First-principles data

[r2SCAN] orthorhombic Ni2GeSi(110) slab (Pmc21), outermost layer GeSi, subsurface 2 Ni: mean in-plane tensile surface stress = 0.2 N/m
[HSE06] aluminum arsenide, defect pair of beryllium on the aluminum site and a vacant aluminum site (remark: Be_Al–v_Al can rearrange into a lower defect; v_Al can rearrange into a lower defect): Eb for Fermi level in the middle of the gap (energy cost of separating the pair) = -0.17 eV, Eb for Fermi level at the conduction band minimum (energy cost of separating the pair) = -1.12 eV